Computed values

Task: estimate the r2SCAN result for Bi incorporated on the Sn sublattice in ordered ZnSn<sub>0.5</sub>Si<sub>0.5</sub>N<sub>2</sub> (No. 82) (1 out of 5).
Answer: total spin moment per cell 0.994 μB and largest on-site spin moment 0.174 μB

Task: estimate the r2SCAN+rVV10 result for Cr substituting for In (site 1 of 2) in bixbyite In2O3 (Ia-3) (1 in 16).
Answer: total spin moment per cell 3 μB and largest on-site spin moment 2.632 μB

Task: estimate the PBEsol result for a neutral Al-on-As antisite (site 1 of 8) in GaAl3As4 (Cm) (32-atom cell) (remark: doubtful).
Answer: total spin moment per cell 0.160 μB and largest on-site spin moment 0.022 μB

Q: What does r2SCAN+rVV10 give for a neutral Br vacancy defect (next to 4 Na) in ordered Rb<sub>0.4</sub>Na<sub>0.6</sub>Br (No. 12) (supercell of 30 atoms)?
A: The total spin moment per cell is 1 μB and the largest on-site spin moment is 0.054 μB.

Q: What does r2SCAN give for a neutral P vacancy defect (next to 2 Os and 2 P) in α-OsP<sub>4</sub> (supercell of 30 atoms)?
A: The total spin moment per cell is 0.979 μB and the largest on-site spin moment is 0.189 μB.

Q: What does HSE06 give for S incorporated on the N sublattice in Fe<sub>6</sub>Ga<sub>2</sub>N (No. 123) (1 out of 4)?
A: The total spin moment per cell is 63.31 μB and the largest on-site spin moment is 3.000 μB.

Task: estimate the PBEsol result for Se incorporated on the S sublattice (site 2 of 2) in GdPS (No. 62) (1 out of 16).
Answer: total spin moment per cell 112 μB and largest on-site spin moment 6.949 μB

Task: estimate the vdW-DF-C09 result for B incorporated on the Zn sublattice in O<sub>4</sub>WZn (No. 13) (1 out of 4).
Answer: total spin moment per cell 1 μB and largest on-site spin moment 0.684 μB